the elementary step BH3(ad) → BH2(ad) + H(ad) on acac-modified Ir(111) (ligand density 3.1 nm⁻²) (1.61 nm² cell, acac: acetylacetonate) was studied in rev-vdW-DF2 (remark: this method missed its lab check on clean surfaces' barriers; the layer has a lower arrangement that the search missed; the search may have missed a lower arrangement of the layer; no saddle was found on the path; the clean surface's cell may differ in width; the clean surface's value is doubtful; further bonds break past the saddle; the top lies below the separated reactants or products), where its change in energy of the proposed path's highest point on going from the clean to the covered surface, both measured from the gas equals 0.44 eV.
a freestanding 3-cation-layer (001) slab cleaved from bulk C2/m β-Ga2O3 (indices in the a, b, c = 12.2, 3.0, 5.8 Å setting, adsorbate-free) was studied in LDA on r2SCAN+rVV10 geometries (remark: not checked against measurements; it may have no barrier to the lower form; only metastable), where its abs(E_vac(top face) − E_vac(bottom face)) equals 0.34 eV.
Within HSE06, a regular Si–Si bond near the relaxed Si0.25Ge0.75(001)/SiO2 interface (0.7 Å into the Si0.25Ge0.75 from interface 2, total charge 0, reaction: Si-Si + NH3 → Si-NH2 + H-Si) (remark: one path at one site in one model; an end point may not be fully relaxed; the path dips below its start; not checked against measurements) is found to have an energy of the initial state with respect to the neutral site plus free NH3 of 0.77 eV.
Within RPBE on rescaled PBEsol geometries, the cobalt (4-1-30) surface (P63/mmc, hexagonal) (vicinal, unreconstructed, terrace plane: (10-10), terrace termination: short d_12, edge termination: 2nd lowest PBEsol energy, min. CN: 5 (Co)) (remark: not checked against measurements) is found to have a γ_surf of 2.34 J/m^2. When Co (Fm-3m) is measured, the mean surface energy is 1.95 J/m² (solid-vapour, near melting point).
Within PBEsol on rescaled r2SCAN geometries, interstitial O in MoSi2 (I4/mmm) (under 1 bar each of H2O and H2, if no compound forms) (remark: not checked against measurements) is found to have a common logarithm of the equilibrium O-to-host atom ratio in solid solution at 100 °C of -47.9, a common logarithm of the equilibrium O-to-host atom ratio in solid solution at 400 °C of -27.5 and a common logarithm of the equilibrium O-to-host atom ratio in solid solution at 800 °C of -17.9.
Within HSE06 on r2SCAN geometries, an O atom (bonded to 3 In and 1 Ga; 3.41 Å from the defect) at an O vacancy holding one H (charge +1; as H on metal; the missing O was bonded to 3 In and 1 Ga; nearest metals Ga at 2.0 Å, In at 2.1 Å, In at 2.2 Å, In at 2.4 Å and In at 3.6 Å) in indium gallium oxide (amorphous, 3 In per 1 Ga) (remark: such values missed their lab check; a learned potential made the glass) is found to have a nuclear quadrupole coupling constant C_Q of ¹⁷O of 2.75 MHz.
Within rev-vdW-DF2, Al(CH3)3 adsorbed on Al-terminated γ-TiAl(110) precovered with 17.5 Al per nm² (1.37 nm² cell) (remark: an adsorbed state may be short-lived) is found to have a shortest adsorbate-surface Al-Al bond length of 2.64 Å, a d(C_ads–Al_surf), shortest of 2.13 Å and a length of the longest Al-C bond within the adsorbed species of 2.28 Å.
Within HSE06, H_i near the interface between amorphous SiO2 and β-Ga2O3(-201) (d = 1.5 Å from interface 2 into a-SiO2, bonding: 1 O (q = +1), 1 Ga (q = -1)) (remark: one site in one model; shallow levels aren't counted) is found to have a preferred charge state for Fermi level at VBM (β-Ga2O3) of 1 e and a favored defect charge state with the Fermi level at E_C of β-Ga2O3 of -1 e.
An O atom (in C2CoNO3; bonded to C; one of 2 alike) of the adsorbed product of the step Co(CO)3(NO) → Co(CO)2(NO)* + CO on Si3N4(0001) (β phase, NH2: 6.0 nm⁻², NH: 6.0 nm⁻²) (at a coverage of 0.67/nm²) was studied in r2SCAN ΔSCF on r2SCAN+rVV10 geometries (remark: not checked against measurements; the product may have lower forms), where its O 1s BE shift, initial-state part (reference: O bonded to C in gas-phase Co(CO)3(NO)) equals -1.75 eV.
The reaction Ge-Se + NH3 → Ge-NH2 + H-Se of one molecule with one Ge-Se bond in GeSe2 in non-crystalline form (in the transition-state structure for one 2.37 Å bond of the attacked GeSe4 unit, selected for a low-energy TS, the leaving Se bridging 2 Ge at an angle of 101°) was studied in r2SCAN+rVV10 (remark: a learned potential made the glass; a higher saddle may lie on the way), where its imaginary frequency (rest of the glass fixed) equals 113 cm^-1, its r(Ge_attacked–Se_leaving) equals 4.01 Å, its distance of the molecule's nitrogen atom from the attacked germanium atom equals 1.82 Å, its N(molecule)–H(transferred) distance equals 2.82 Å and its distance d(Se–H) between the leaving and transferred atoms equals 1.48 Å.
Pd on Mo's site in 2H-MoTe2 (P63/mmc) (in the growth that favours it most, with chemical potentials relative to the elements of -0.45 eV for Pd and -0.32 eV for Mo) was studied in r2SCAN+rVV10 with HSE06 band edges (remark: not checked against measurements), where its charge-state +1 formation energy (E_F at the VB maximum) equals 1.50 eV, its charge-state 0 formation energy (E_F at the VB maximum) equals 2.02 eV, its charge-state -1 formation energy (E_F at the VB maximum) equals 2.90 eV and its midgap formation energy equals 2.02 eV.
The band of the rock of CH3 bonded to C (mixed with the C-C stretch of CH3 bonded to C; the 2nd highest in wavenumber of 3 such; one mode per cell) at the reacting site after the step O-H* + SiMe3(OEt) → O-SiMe2(OEt)* + CH4 on (101) surface of α-cristobalite SiO2 with 4.9 Q³ silanols/nm² (simulation cell of 1.6 nm²) was studied in rev-vdW-DF2 (remark: not checked against measurements; the product may have lower forms), where its I_IR per cell (E ⊥ surface) equals 2.8 km/mol.